corundum-type lutetium sulfide / r2SCAN / V/N 23.7 Å^3/atom
triclinic As₆Ca₃Fe₅Ga (No. 1) / r2SCAN / computed minimum direct energy gap 0.31 eV
CoScTe (F-43m), (111) surface, no spin / PBEsol (remark: may be polar) / surface energy 1.47 J m⁻²
orthorhombic AlGa₄InN₆ (No. 25) / HSE06 / computed minimum direct energy gap 2.43 eV
tetragonal Bi₄In₄Sn (No. 87) / r²SCAN+rVV10, with independent particles / optical constant k of the film at 248 nm 2.71 / n_film(248 nm) 0.51
tetragonal AlInP₂ (No. 122) / TASK / computed E_g^dir − E_g (TASK) 0.00 eV
triclinic Al₅HS₈ (No. 1) / r2SCAN / E_form -1.09 eV/atom
rhombohedral Hg₃IrO₆ (No. 148), (32̄1̄2) surface plane / r2SCAN / surface energy 0.43 J m⁻²